| Crystal | Method | Shortest B–W bond length between adsorbate and surface [angstrom] | Shortest H–W bond length between adsorbate and surface [angstrom] | r(B–H) within the adsorbate [angstrom] | r(B–O) within the adsorbate [angstrom] | r(O–H) within the adsorbate [angstrom] |
|---|---|---|---|---|---|---|
| BHOH* on W(110) | rev-vdW-DF2 | 2.21 | 1.84 | 1.35 | 1.37 | 0.97 |